DFT results

crystal  symmetry  system  method  remark  result  observed
RuOsTe4  P2/m  neutral Te-on-Os antisite, 24-atom cell  LC-ωPBE  doubtful: the moment doesn't fit the electron count, so bands are partly filled on this k-mesh  theoretical largest spacing between adjacent energy levels near the Fermi level 0.708 eV; theoretical HOMO-LUMO gap 0.000 eV; total magnetic moment per cell 0.750 μ_B; highest spin moment of any atom 0.290 μ_B  -
α-MoNiO4  #12  W replacing Mo (WMo) (site 1 of 2), 25% W doping  r2SCAN+rVV10  -  theoretical largest spacing between adjacent energy levels near the Fermi level 2.271 eV; theoretical HOMO-LUMO gap 2.271 eV  undoped MoNiO4 (C2/m): band gap = 2.0 eV
hexagonal Cl3I3Ti2  #189  Te replacing I (TeI), substituted fraction x = 1/9  HSE06+D3(BJ)  doubtful  theoretical largest spacing between adjacent energy levels near the Fermi level 0.366 eV  -
orthorhombic Se3TeZn4  #38  neutral Zn vacancy (VZn) (next to 3 Se and 1 Te), 32-atom host supercell  HSE06  doubtful: a hybrid seldom loses a moment, so this one has probably kept a false state from its start  theoretical largest spacing between adjacent energy levels near the Fermi level 1.730 eV; theoretical HOMO-LUMO gap 0.000 eV; total magnetic moment per cell 0.000 μ_B; highest spin moment of any atom 0.086 μ_B  -
reidite (ZrSiO4)  I41/a  -  r2SCANh  -  theoretical largest spacing between adjacent energy levels near the Fermi level 5.723 eV; theoretical HOMO-LUMO gap 5.723 eV  ZrSiO4 (amorphous): band gap = 6.0 eV
monoclinic AsAu2Ba4P  #10  -  BEEF-vdW  -  theoretical largest spacing between adjacent energy levels near the Fermi level 0.679 eV; theoretical HOMO-LUMO gap 0.679 eV  -
monoclinic Bi2O2Sr2Te3  #12  -  B3LYP  -  theoretical largest spacing between adjacent energy levels near the Fermi level 1.777 eV; theoretical HOMO-LUMO gap 1.777 eV  -
GeO3Zn ilmenite  -  -  B1WC  -  theoretical largest spacing between adjacent energy levels near the Fermi level 4.086 eV; theoretical HOMO-LUMO gap 4.086 eV  -
rhombohedral Ag2Cr3S8Ta  #166  neutral Cr vacancy (VCr), 28-atom host supercell  r2SCAN+rVV10  doubtful: the moment doesn't fit the electron count, so bands are partly filled on this k-mesh  theoretical largest spacing between adjacent energy levels near the Fermi level 0.213 eV; theoretical HOMO-LUMO gap 0.000 eV  -
monoclinic O7PSr2V  #8  La replacing Sr (La_Sr), substituted fraction x = 1/6  r2SCAN  -  theoretical largest spacing between adjacent energy levels near the Fermi level 3.367 eV; theoretical HOMO-LUMO gap 0.000 eV  -
LiBiF4  I41/a  S substituting for F, 1 in 16  HSE06  -  theoretical largest spacing between adjacent energy levels near the Fermi level 2.937 eV; theoretical HOMO-LUMO gap 1.956 eV; total magnetic moment per cell 1 μ_B; highest spin moment of any atom 0.713 μ_B  -
monoclinic NiO4W  -  Sb replacing W (SbW), substituted fraction x = 1/4  HSE06  not the ground state; doubtful  theoretical largest spacing between adjacent energy levels near the Fermi level 1.250 eV  undoped NiO4W (wolframite, P2/c): band gap = 2.97 eV
rhombohedral Sb2SnTe4  #166  Al replacing Sb (AlSb), substituted fraction x = 1/8  r2SCANh  -  theoretical largest spacing between adjacent energy levels near the Fermi level 0.827 eV; theoretical HOMO-LUMO gap 0.827 eV  -
trigonal Cd5S4Te2Zn  #156  -  HSEsol  -  theoretical largest spacing between adjacent energy levels near the Fermi level 0.593 eV; theoretical HOMO-LUMO gap 0.593 eV  -
trigonal GeSe2Sn  #156  neutral Ge-on-Sn antisite (GeSn) (site 2 of 3), 36-atom host supercell  TPSS  -  theoretical largest spacing between adjacent energy levels near the Fermi level 0.294 eV; theoretical HOMO-LUMO gap 0.294 eV  -
monoclinic FrTe2V  #15  -  B1WC  doubtful  theoretical largest spacing between adjacent energy levels near the Fermi level 0.986 eV; theoretical HOMO-LUMO gap 0.986 eV  -
chalcopyrite CuGaSe2  -  Na replacing Cu (NaCu), substituted fraction x = 1/8  HSE06  -  theoretical largest spacing between adjacent energy levels near the Fermi level 1.413 eV; theoretical HOMO-LUMO gap 1.413 eV  undoped CuGaSe2 (I-42d): band gap = 1.69 eV (single crystal, listed with 7.7 K photoluminescence data)
orthorhombic Ge4Si3Sn3  #44  Sb replacing Sn (SbSn) (site 2 of 3), substituted fraction x = 1/9  HSE06  -  theoretical largest spacing between adjacent energy levels near the Fermi level 0.616 eV; theoretical HOMO-LUMO gap 0.000 eV  -
As2Se3  C2/m  Te substituting for As (6-fold site), 1 in 12  LDA  -  theoretical largest spacing between adjacent energy levels near the Fermi level 0.239 eV; theoretical HOMO-LUMO gap 0.000 eV  undoped As2Se3 (amorphous): optical gap = 1.73 eV (optical absorption and reflectivity)
monoclinic Al4As6Ga3P  #8  neutral Al-on-Ga antisite (AlGa) (next to 2 As and 2 P), 28-atom host supercell  r2SCAN  -  theoretical largest spacing between adjacent energy levels near the Fermi level 1.772 eV; theoretical HOMO-LUMO gap 1.772 eV  -
tetragonal AgF6ScTl2  #87  Hg replacing Tl (HgTl), substituted fraction x = 1/6  HSE06  -  theoretical largest spacing between adjacent energy levels near the Fermi level 1.901 eV; theoretical HOMO-LUMO gap 1.279 eV; total magnetic moment per cell 1 μ_B; highest spin moment of any atom 0.495 μ_B  -
monoclinic CaSn2SrTe4  #10  -  PBEsol  -  theoretical largest spacing between adjacent energy levels near the Fermi level 1.013 eV; theoretical HOMO-LUMO gap 1.013 eV  -
In4P3As  Pmm2  Sb substituting for As, 1 in 4  evGW0@r2SCAN  -  theoretical largest spacing between adjacent energy levels near the Fermi level 0.729 eV; theoretical HOMO-LUMO gap 0.729 eV  -
monoclinic Mo4SSeTe6  #8  neutral Te vacancy (VTe) (site 5 of 6), 24-atom host supercell  MGGAC  -  theoretical largest spacing between adjacent energy levels near the Fermi level 0.277 eV; theoretical HOMO-LUMO gap 0.277 eV  -